DFT results

amorphous Ga2O3 (a-Ga2O3), O atom (bonded to 3 Ga; to 4 Ga without the defect; 2.69 Å from the defect) at an O vacancy (charge +2; the missing O was bonded to 4 Ga; nearest metals Ga at 1.9 Å, Ga at 2.1 Å, Ga at 2.4 Å, Ga at 2.6 Å and Ga at 3.1 Å); LAK on r2SCAN geometries (remark: such values missed their lab check; a learned potential made the glass); C_Q (e²qQ/h) of ¹⁷O: 5.16 MHz
amorphous In2O3, O atom (bonded to 4 In; 2.98 Å from the defect) (the higher in coupling of 2 such) at an O vacancy holding one H (charge +1; as H on metal; the missing O was bonded to 3 In; nearest metals In at 2.3 Å, In at 2.7 Å, In at 2.8 Å, In at 2.8 Å and In at 3.6 Å); r²SCAN (remark: such values missed their lab check; a learned potential made the glass); C_Q (e²qQ/h) of ¹⁷O: 2.79 MHz; quadrupole asymmetry parameter η: 0.64